We ran rev-vdW-DF2 on Ge3SSe5 [P31m] and found that its shear modulus (Hill average) is 17.17 GPa, its Young's modulus (Hill average) is 44.29 GPa, its elastic constant C11 is 108.3 GPa, its elastic constant C12 is 40.27 GPa, its elastic constant C13 is 19.75 GPa and its elastic constant C33 is 26.33 GPa.
When MnFe5Al4 [P4/mmm] is calculated with HISS (remark: doubtful: it relaxed to a cell whose proportions differ from the given one's by over 8%), the volume is 13.9 Å³/atom.
When Cu7Ni [Fm-3m] is calculated with PET-OMat-S (machine-learned potential), the volume is 11.6 Å³/atom.
When AgCo2Cu2Al5 [C2/m] is calculated with r²SCAN, the density is 5.865 g/cm³, the mean distance to the nearest neighbour is 2.445 Å, the lattice constant a is 12.05 Å, the lattice constant b is 4.030 Å, the lattice constant c is 6.720 Å and the β of the conventional cell is 122.2 °.